formula & space group & system & theory & remark & result \\
\hline
bulk ScF3 & Pm-3m & etch reaction ScF3(s) + 3 Hacnac(g) → Sc(acnac)3(g) + 3 HF(g) (acnac = 4-iminopent-2-en-2-olate) & ωB97M-V//r²SCAN+rVV10 & only r2SCAN+rVV10 has a lab check's verdict & net reaction energy per atom removed 3.26 eV \\
molybdenum & #229 & Sb_Mo at a ⟨100⟩-type edge dislocation, Burgers vector ⟨100⟩, line along ⟨011⟩, glide plane (011), one defect per 8.9 Å of line & RPBE on PBEsol geometries & the same calculation in r2SCAN missed its lab check in other metals & E_b to the dislocation, positive if attractive 1.48 eV \\